Formula & Symmetry & System & Functional & Result \\
\hline
Zr$_{4}$V$_{2}$CH & Fd$\bar{3}$m & without spin polarization & DFT (r2SCAN) & density 6.48 g/cm³; cohesive energy 5.44 eV/atom; states at Fermi level 0.936 per eV per atom \\
VTi$_{2}$O$_{6}$ & P4$_{2}$/mnm & - & r2SCAN+U & density 4.37 g/cm³; energy above competing phases 21 meV/atom \\
Ag$_{2}$NiZr & Pmmm & - & DFT (r2SCAN) & density 8.91 g/cm³; energy above competing phases 28 meV/atom; cohesive energy 4.22 eV/atom; states at Fermi level 0.49 per eV per atom \\
In$_{3}$O$_{5}$ & P1 & - & DFT (r2SCAN) & density 6.66 g/cm³; energy above competing phases 85 meV/atom; cohesive energy 4.33 eV/atom \\